formula, space group, functional, remark, formation enthalpy [eV per atom]
Ge2SbInS5, P3m1, r2SCAN+SOC, doubtful: it includes the strain energy of another functional's geometry, -0.33